Calculated properties

Compound  Space group  Case  Method  Result
orthorhombic ScHSSe  Cmc21  -  HSE06+D3  computed Eg (direct) 2.528 eV; mh* (harmonic average over directions) 0.506 m0
LuIrAl  P-62m  on the lattice of UIrAl  HSEsol  D(E) averaged from about 0.2 eV below to about 0.2 eV above EF 0.569 states/eV per atom
tetragonal HfOs4Zn2Ge  P4/mmm  -  HSE06  computed band gap Eg 0.0 eV
hexagonal LaGa2  P6/mmm  -1.2% (11-20) biaxial strain  PBEsol  strain perpendicular to the (11-20) plane 0.604 %